Calculated properties

BN, nitrogen recoil atom, hexagonal BN structure, atom with 3 B neighbours, 192 atoms at 0 K, lattice from r2SCAN+rVV10, recoil direction [1 -0.27 -0.73 -0.74] (64° from a bond), passing 0.7 Å from the B atom 4.0 Å along the path by r2SCAN molecular dynamics (remark: not checked against measurements) → energy stored in the relaxed damage (after a recoil of 29.7 eV) 9.35 eV
WSe₂, selenium recoil atom, 2H polytype (3 W neighbours), 150-atom box at 0 K on the r2SCAN+rVV10 lattice, knock-on aimed ~3° off one bond, into its partner, 3° from head-on at a bonded neighbour, 46° from the c axis, clearing the W atom 2.5 Å ahead by 0.1 Å, single 35.7 eV knock-on run by DFT (r2SCAN) (remark: not checked against measurements) → energy stored in the relaxed damage 9.05 eV
AlF₃, fluorine recoil atom, α-AlF₃ structure, PKA bonded to 2 Al, 176-atom cell, T = 0 K, PKA direction [-0.81 -0.19 1 0.1], 79° off the closest bond direction, path passing 0.8 Å from the F atom 3.3 Å downstream by r2SCAN molecular dynamics (remark: not checked against measurements; may depend on the cell's size, as an interstitial ended nearer an image of its vacancy) → energy stored in the relaxed damage (after a recoil of 35.7 eV) 5.48 eV
GaSb (F-43m), recoiling Sb atom, bonded to 4 Ga, 144-atom cell at 0 K, kicked about 3° off [111], 68° from pointing at a bonded neighbour, on a line that passes 2.3 Å from the Ga atom 4.5 Å ahead by r2SCAN molecular dynamics (remark: not checked against measurements) → energy stored in the relaxed damage (after a recoil of 11.9 eV) 3.03 eV, energy stored in the relaxed damage (after a recoil of 13.1 eV) 1.40 eV, energy stored in the relaxed damage (after a recoil of 14.3 eV) 5.34 eV
ordered Si₀.₅Ge₀.₅ (F4̄3m, cubic), silicon recoil atom, primary knock-on atom with 4 bonds to Ge, directed along [-1 0.15 0.55], 46° from head-on with a bonded neighbor, aimed 1.1 Å wide of the Ge atom 4.5 Å ahead, 144-atom system at 0 K by r2SCAN molecular dynamics (remark: not checked against measurements) → energy stored in the relaxed damage (after a recoil of 29.7 eV) 2.95 eV
HfO2, recoiling Hf atom, monoclinic baddeleyite structure, axes a < b < c, β = 99°, bonded to 7 O, 192-atom cell at 0 K, kicked about 3° off [001], 31° from pointing at a bonded neighbour, on a line that passes 1.1 Å from the O atom 1.8 Å ahead, one trajectory after a recoil of 39.1 eV by HSE06 on r2SCAN geometries (remark: not checked against measurements) → energy stored in the relaxed damage 10.00 eV
WS₂, sulfur recoil atom, 2H, bonded to 3 W, 150-atom periodic cell, 0 K, lattice optimised with r2SCAN+rVV10, four-index PKA direction [-1 0.04 0.96 0.42], 4° from the closest bond, path 0.2 Å from the W atom lying 2.4 Å ahead, E_R = 17.2 eV (single run) by RPBE on r2SCAN geometries (remark: not checked against measurements) → energy stored in the relaxed damage 6.43 eV
InGaZnO₄, oxygen recoil atom, layered, Ga/Zn ordering, b < a < c, PKA with 1 Ga and 3 In nearest neighbours, 182 atoms at 0 K, fired in the [1 -0.25 -0.31] direction, 65° from the closest bond, track passing 0.7 Å from the O atom 4.5 Å ahead, one simulation of a 13.1 eV kick by HSE06 on r2SCAN geometries (remark: not checked against measurements; may depend on the k-points and the cell's size) → energy stored in the relaxed damage 6.45 eV
GaN (P63mc), recoiling Ga atom, wurtzite structure, bonded to 4 N, 192-atom cell at 0 K, kicked along [-0.52 1 -0.48 0.13], 41° from pointing at a bonded neighbour, on a line that passes 0.5 Å from the Ga atom 3.2 Å ahead, one trajectory after a recoil of 46.9 eV by HSE06 on r2SCAN geometries (remark: not checked against measurements) → energy stored in the relaxed damage 15.81 eV
Si₂N₂O, silicon recoil atom, sinoite structure, axes c < b < a, bonded to 3 N and 1 O, 200-atom cell at 0 K, recoil about 3° off [1̄00] and 15° from pointing at a bonded neighbour, passing 0.2 Å from the Si atom 3.1 Å ahead by r2SCAN molecular dynamics (remark: not checked against measurements) → energy stored in the relaxed damage (after a recoil of 27.1 eV) 8.58 eV, energy stored in the relaxed damage (after a recoil of 29.7 eV) 7.48 eV
MoS₂, molybdenum recoil atom, 2H, bonded to 6 S, 150-atom periodic cell, 0 K, lattice optimised with r2SCAN+rVV10, four-index PKA direction [0.69 0.31 -1 -0.51], 31° from the closest bond, path 1.2 Å from the S atom lying 2.1 Å ahead, E_R = 22.6 eV (single run) by RPBE on r2SCAN geometries (remark: not checked against measurements) → energy stored in the relaxed damage 8.43 eV